Computed values

An ordered monolayer of the carboxylic acid C8H8O2 (R-COOH → RCOO* + ½ H2, R = benzyl) on bare Co(0001) (4.76 molecules per nm², 2 per cell) was studied in rev-vdW-DF2 (remark: not checked against measurements; uncertain by about 0.2 μB), where its change in the ferromagnetic slab's spin moment on coating equals 0.0 μB per molecule. Within r²SCAN, H_i in the interface region of Al$_{2}$O$_{3}$ on In-terminated InAs(001) (1.0 Å into the InAs from interface 2, the lower cation-terminated (001) face of InAs against Al2O3, bonded to 1 O at charge +1, bonded to 1 In at charge -1) (remark: one site in one model; shallow levels aren't counted) is found to have a stable charge across the gap of InAs of 1 e. Within r²SCAN, an O atom (bonded to 1 Ga and 3 Zn; 2.73 Å from the defect) at interstitial H (charge +1; as a hydroxyl; nearest metals Zn at 2.4 Å, Zn at 2.4 Å, Zn at 2.7 Å, In at 2.8 Å and Ga at 2.9 Å) in amorphous InGaZnO4 of low density (5.24 g/cm³) (remark: not checked against measurements; a learned potential made the glass; includes a lasting rearrangement of the glass; without the cell's charged background, about 0.2 eV higher per unit of positive charge; with the core hole its sign may differ) is found to have an initial-state O 1s binding-energy shift (relative to its element's mean in the defect-free film) of 0.41 eV and an initial-state O 1s binding-energy shift (relative to the same atom without the defect) of 0.13 eV. Within detailed balance with unit sticking on optB88-vdW//rev-vdW-DF2, SiFI3 adsorbed on Si-terminated Mo5Si3(110) (remark: the same calculation in rev-vdW-DF2 missed its lab check on binding energies) is found to have a log10 of the desorption rate constant in s⁻¹ (200 °C) of 8.5, a log10 of the desorption rate constant in s⁻¹ (300 °C) of 10.0 and a log10 of the desorption rate constant in s⁻¹ (400 °C) of 10.9. Within r²SCAN, the 13 O atoms (those within 4 Å of the defect) at interstitial H (charge -1; as H on metal; nearest metals Zn at 1.7 Å, In at 1.9 Å, Zn at 2.9 Å, Zn at 3.4 Å and Ga at 3.5 Å) in a-InGaZnO (In:Ga:Zn = 2:1:3) (remark: not checked against measurements; a learned potential made the glass; usually not the lowest form at this charge; includes a lasting rearrangement of the glass; without the cell's charged background, about 0.2 eV higher per unit of positive charge) is found to have a mean initial-state O 1s binding-energy shift (relative to the same atoms without the defect) of -0.05 eV. Within DD-r2SCAN, a H interstitial defect (H$_{i}$) in cadmium(II) telluride (net spin 1 μB at charge 0 and 0 μB at charge -1) (remark: one charge is never the lowest (negative U)) is found to have a mass-weighted displacement ΔQ between the charge states (0/-1) of 17.75 amu^½ Å and a largest displacement of an atom between the charge states (0/-1) of 2.52 Å. Within DD-PBE0 on HSE06 geometries, Y on Hf's site next to Y on Hf's site in HfSiO4 (space group I41/amd) (charge 0, spin 1, about C2h symmetry, nucleus: Hf with 8 O at 2.10 to 2.30 Å, 4.14 Å from the atom with the most spin, mean of 2 alike) is found to have a net spin on the atom (in its Voronoi cell) of 0.000 electrons. N on O's site in rutile GeO2 (space group P42/mnm) (net spin 1 μB at charge +4 and 0 μB at charge +3, in a metastable form at charge +3) was studied in HSE06 (remark: it has rearranged away from the named sites; the same atoms are lower as another defect; one charge is never the lowest (negative U)), where its mass-weighted displacement ΔQ between the charge states (+4/+3) equals 2.42 amu^½ Å and its largest displacement of an atom between the charge states (+4/+3) equals 0.22 Å. CHCHCHCHCHCH_ads on rhodium (100) was studied in RPBE//rev-vdW-DF2 (remark: the same calculation in rev-vdW-DF2 missed its lab check), where its formation energy (against CH4(g) and H2(g)) equals 6.64 eV. Within r²SCAN, P diffusion along the Σ9 (221)[1-10] symmetric tilt grain boundary in fcc Ir (remark: this method missed its lab check) is found to have an energy of the substitutional P above the most stable state of P there of 0.60 eV, an energy of the pair of substitutional P and a vacancy on Ir sites above the most stable state of P there of 1.39 eV and an energy of the P interstitial or interstitialcy above the most stable state of P there of 0.00 eV. a near-interface Si dangling bond with three O back-bonds at SiO$_{2}$/Si(110) (4.3 Å into the amorphous SiO2 from interface 2, total charge 0, reaction: Si-H + HCl → Si-Cl + H2) was studied in HSE06 + transition-state theory with a kT/h prefactor (remark: one path at one site in one model; not checked against measurements), where its log10 of the zero-point-corrected reverse rate per second (at 125 °C) equals -19.7 and its log10 of the zero-point-corrected reverse rate per second (at 400 °C) equals -6.2. Within PBEsol on HSE06 geometries, the Au–Te complex (AuSi–TeSi) in elemental silicon (charge +1, spin 1, about C3v symmetry, nucleus: Si with 4 Si at 2.35 to 2.36 Å, 7.71 Å from the atom with the most spin, mean of 6 alike) (remark: the ground state is unsure) is found to have a net spin on the atom (in its Voronoi cell) of 0.016 electrons.